DFT results

According to r2SCAN+rVV10, Ir3ThSi2 (P6/mmm, #191) has a net spin moment of 0.0 μ_B/atom.